First-principles data

When a V_O–2H complex near the o-Hf0.5Zr0.5O2(100)/a-Al2O3 interface (depth in a-Al2O3 = 0.7 Å, relative to interface 1) is calculated with HSE06 (remark: one site in one model; the passivant doesn't stay bonded at the defect; this method missed its lab check), the ε(+4/+2) above the valence band of orthorhombic-phase Hf0.5Zr0.5O2 is 2.65 eV.

When an O atom (bonded to 4 Ga; 3.04 Å from the defect) at an O vacancy holding one H (charge -1; as H on metal; the missing O was bonded to 2 Ga and 1 Zn; nearest metals Ga at 1.4 Å, Ga at 1.8 Å, Zn at 2.8 Å, Ga at 3.2 Å and Ga at 3.3 Å) in gallium zinc oxide (amorphous, 5 Ga per 1 Zn) is calculated with r2SCAN (remark: not checked against measurements; a learned potential made the glass; metals trap two of the electrons; without the cell's charged background, about 0.2 eV higher per unit of positive charge; with the core hole its sign may differ), the initial-state contribution to the O 1s binding energy shift from the average over O atoms in the defect-free film is 0.05 eV and the ΔE_B(O 1s, initial state) with respect to the same site in the defect-free cell is -0.21 eV.

When F on O's site in amorphous In-Ga-Zn oxide (In:Ga:Zn = 10:1:1) (at an O site originally bonded to In at 2.01 Å, In at 2.12 Å, In at 2.14 Å) is calculated with HSE06 (relaxed in HSE06) (remark: a learned potential made the glass; not checked against measurements; one site in one model), the Fermi level, counted upwards from the conduction band minimum, at which the ion takes two electrons and parts into a neutral O vacancy and a distant ion (charge +1) is 0.54 eV.

We ran r2SCAN on an O3≡Si• dangling bond near the SiO2/Si0.75Ge0.25(001) interface, with the Si0.75Ge0.25 pseudomorphically strained to Si (3.6 Å into the amorphous SiO2 from interface 2, total charge 0, reaction: Si-H + NH3 → Si-NH2 + H2) (remark: one path at one site in one model; the reactants have a lower arrangement; the products have a lower arrangement; only H's modes are counted; not checked against measurements) and found that its zero-point energy of the transition state minus that of the reactant state, with hydrogen is -0.177 eV, its zero-point energy of the transition state minus that of the reactant state, with deuterium is -0.125 eV, its zero-point contribution to the barrier of the back reaction with hydrogen is 0.009 eV, its zero-point shift of the backward barrier, ²H is 0.007 eV, its ZPE correction to the reaction energy (H) is -0.186 eV and its ZPE(final state) − ZPE(initial state), D isotope is -0.132 eV.

When an Al atom (bonded to 3 O at 1.82 to 1.86 Å and 3 Mo at 2.78 to 3.00 Å; 2.3 Å into the amorphous Al2O3 from the electrode's outer plane) in a stack of metal-insulator-metal structure with Mo(110) electrodes and an amorphous Al2O3 dielectric is calculated with PBEsol ΔSCF on r2SCAN geometries (remark: atoms' shifts narrowly missed their lab check; one small model of the interface; the stack has a lower, rebuilt form; the oxide's binding energies are probably too high), the Al 2p core-electron binding energy (CEBE) from the Fermi level, with one-line calibration to experiment is 74.15 eV.

We ran harmonic transition-state theory on r2SCAN+rVV10//rev-vdW-DF2 on CH3CH2I* dissociation to C2H5* and I* on the Ir(111) surface with 1.9 preadsorbed EtCp ligands per nm² (simulation cell of 1.61 nm² in the surface plane) (remark: the same calculation in rev-vdW-DF2 missed its lab check on clean surfaces' barriers; any barrier to entering the layer is left out; further bonds break past the saddle) and found that its log10 of the reactive sticking coefficient at 300 °C, neglecting site blocking by the layer is 0.0.

We ran r2SCAN+rVV10 on the reaction GeH4(g) → GeH3* + H* (dissociative adsorption; GeH3 goes to the In atom and H to the As atom) at two bonded surface atoms (bare In and bare As) on clean (110) surface of InAs (1.57 nm² slab cell) and found that its d(Ge–In) at the TS (bond formed) is 2.83 Å, its d(H–As) at the TS (bond formed) is 1.88 Å, its TS bond length of the Ge–H bond that is cleaved is 1.96 Å and its lower limit of the transition-state imaginary frequency is 849 cm^-1.

We ran HSE06-D3(BJ) on r2SCAN+rVV10 geometries on a heterobilayer with GaSe on top of polar CuBiP2Se6 (√3×√3 GaSe on the Cu side of the 1×1 polar layer, rotated 30°, polar layer strained to match and polarized toward the interface) (remark: not checked against measurements) and found that its change in electrostatic potential from the vacuum below to the vacuum above is 0.253 V.

When an ordered monolayer of the alkyne C14H26 (R-C≡CH → RCC* + ½ H2, R = dodecyl) on clean Rh(111) (packing density 5.36 molecules/nm², 1 per supercell) is calculated with r2SCAN+rVV10 on rev-vdW-DF2 geometries (remark: this kind of calculation missed its lab check; such changes were mostly too negative), the change in work function after coating (Δφ) is -1.46 eV.

When ZnO (P63mc, no. 186) (wurtzite phase, under negative hydrostatic pressure) is calculated with r2SCAN, the Zn-O bond length (most elongated bond) at an average linear strain of 0% is 1.982 Å, the Zn-O bond length (most elongated bond) at an average linear strain of 0.8% is 1.998 Å, the Zn-O bond length (most elongated bond) at an average linear strain of 2% is 2.021 Å, the Zn-O bond length (most elongated bond) at an average linear strain of 4% is 2.061 Å, the Zn-O bond length (most elongated bond) at an average linear strain of 6% is 2.100 Å and the Zn-O bond length (most elongated bond) at an average linear strain of 8% is 2.140 Å.

We ran RPBE//rev-vdW-DF2 on the reaction 4/3 ScSi(s) + SiCl4(g) → 4/3 ScCl3(s) + 7/3 Si(s) (remark: not checked against measurements) and found that its electronic energy change of the reaction, ΔE is -2.50 eV, its reaction Gibbs energy at 200 °C with all gaseous species at partial pressures of 1 bar is -1.62 eV, its reaction Gibbs energy at 300 °C with all gaseous species at partial pressures of 1 bar is -1.45 eV and its reaction Gibbs energy at 400 °C with all gaseous species at partial pressures of 1 bar is -1.29 eV.

When a pair made of a C interstitial defect and a missing Al atom in TiAl2 (Cmmm, no. 65) (V_Al on Wyckoff 4j, a < b) is calculated with RPBE (remark: not checked against measurements), the formation energy relative to the most stable C site in the extreme Al-rich limit, where a native defect has zero formation energy is 1.98 eV, the formation energy relative to the most stable C site in the extreme Ti-rich limit, where a native defect has zero formation energy is 1.28 eV and the formation energy relative to the most stable C site, at the midpoint of the chemical potential range is 1.63 eV.